{"compound": "L10 platinum manganese", "method": "rSCAN", "density of states within about 0.4 eV of the Fermi energy [states/eV per atom]": 0.343, "largest single-site spin moment (m_max) [μB]": 4.017, "lab value": "ordered moment = 4.3 μB (for Mn, neutron diffraction)"}
{"compound": "Pt3Mo", "space_group": "No. 221", "system": "(001) biaxial strain, ε = -0.75%", "method": "PBEsol", "calculated bandgap energy [eV]": 0.00}